DFT results

* stannite Cu2CdSnSe4 in I-42m, Rh substituting for Sn, 1 in 4: OFR2 computed gap between the highest occupied and lowest unoccupied levels 0.000 eV
* cubic indium nitride, Cl_N center, 1 in 16: DFT (PBEsol) computed gap between the highest occupied and lowest unoccupied levels 0.000 eV
* CaSb in R3m, No. 160: HISS+SOC computed gap between the highest occupied and lowest unoccupied levels 0.000 eV
* AlCsTe2 in C2, No. 5, Sb_Te center (4-fold site), 1 in 16: hybrid DFT (HSE06) computed gap between the highest occupied and lowest unoccupied levels 1.341 eV, net magnetic moment of the simulation cell (spin only) 1 μ_B, maximum local spin moment 0.357 μ_B
* AgH3NBr in P21/m, Hg substituting for Ag, 1 in 8: DD-PBE0 computed gap between the highest occupied and lowest unoccupied levels 1.886 eV, net magnetic moment of the simulation cell (spin only) 1 μ_B, maximum local spin moment 0.252 μ_B
* RhRb4O5 in I4, No. 79, Cl_O center (site 1 of 2), 1 in 15: hybrid DFT (HSE06) computed gap between the highest occupied and lowest unoccupied levels 0.597 eV, net magnetic moment of the simulation cell (spin only) 8 μ_B, maximum local spin moment 1.304 μ_B
* scandium(III) sulfide (Sc2S3) in R-3, No. 148, Ti_Sc center (site 1 of 3), 1 in 12: v2-sregTM computed gap between the highest occupied and lowest unoccupied levels 0.410 eV
* ordered Sn0.8Ge0.2S0.9Se0.1 in P1, No. 1, V_Sn^{0} center (site 5 of 8), 40-atom cell: hybrid DFT (HSE06) computed gap between the highest occupied and lowest unoccupied levels 0.000 eV
* LiSn2BiSe4 in P2/m, Hf substituting for Bi, 1 in 4: optB88-vdW computed gap between the highest occupied and lowest unoccupied levels 0.000 eV
* tetragonal indium monotelluride, Si_In center (4-fold site), 25% Si: rMS-RPBEl computed gap between the highest occupied and lowest unoccupied levels 0.000 eV
* monoclinic aluminum niobate in C2/m, No. 12, Mn_Nb center, 1 in 6: r2SCAN+rVV10 computed gap between the highest occupied and lowest unoccupied levels 0.874 eV
* H6Cu3NiO6Cl2 in R-3m, neutral O vacancy, 36-atom cell: hybrid DFT (HSE06) computed gap between the highest occupied and lowest unoccupied levels 1.575 eV, net magnetic moment of the simulation cell (spin only) 8 μ_B, maximum local spin moment 1.747 μ_B
* In2GaAl3N6 in Pm, Si substituting for N (site 2 of 6), 16.7% Si: hybrid DFT (HSE06) computed gap between the highest occupied and lowest unoccupied levels 0.000 eV
* keatite (silica), F_O center (site 1 of 3), 1 in 24: r2SCAN0 computed gap between the highest occupied and lowest unoccupied levels 4.326 eV, net magnetic moment of the simulation cell (spin only) 1 μ_B
* ordered NbGa1.5Al1.5 in P-4m2, No. 115, V_Ga^{0} center (site 3 of 3), 32-atom cell: DFT (r2SCAN) computed gap between the highest occupied and lowest unoccupied levels 0.000 eV
* ordered LiMg0.5Cd0.5Bi in P-4m2, No. 115, V_Bi^{0} center, 24-atom cell: r2SCAN+D4 computed gap between the highest occupied and lowest unoccupied levels 0.000 eV
* stannite Cu2HgSiTe4 in I-42m, Sb substituting for Cu, 1 in 8: DFT (PBEsol) computed gap between the highest occupied and lowest unoccupied levels 0.000 eV
* zircon (ZrSiO4), Ir_Zr center, 1 in 6: mBEEF computed gap between the highest occupied and lowest unoccupied levels 0.938 eV
* Sn3Pb5SeTe7 in R3m, No. 160, Sb_Te center (site 5 of 7), 14.3% Sb: hybrid DFT (HSE06) computed gap between the highest occupied and lowest unoccupied levels 0.000 eV
* HfBi2FeO6 in P21/c, No. 14: hybrid DFT (HSE06) computed gap between the highest occupied and lowest unoccupied levels 2.692 eV, maximum local spin moment 3.580 μ_B
* Al2Ga4P3Sb3 in Pm, No. 6: r2SCAN+SOC computed gap between the highest occupied and lowest unoccupied levels 0.000 eV
* Ba2GeNAs in P21/m, No. 11, V_Ba^{0} center (3-fold site), 40-atom cell: rev-vdW-DF2 computed gap between the highest occupied and lowest unoccupied levels 0.000 eV
* CdCu2GeTe4 in I-42m, No. 121, Y_Cd center, 1 in 4: hybrid DFT (HSE06) computed gap between the highest occupied and lowest unoccupied levels 0.000 eV
* ordered Hf0.6Zr0.4S0.2Se1.8 in P3m1, No. 156, V_Zr^{0} center (site 2 of 2), 45-atom cell: r2SCAN+D3(BJ)-ATM (remark: doubtful: the moment doesn't fit the electron count, so bands are partly filled on this k-mesh) computed gap between the highest occupied and lowest unoccupied levels 0.000 eV